Simulation summary

monoclinic silicon ditelluride (P2_1/c, No. 14); r2SCAN+rVV10; electron effective mass at 4° from the normal to the bc plane 0.33 m0; effective electron mass at 4° to the c direction 0.54 m0; electron effective mass m_e* along the b direction 0.69 m0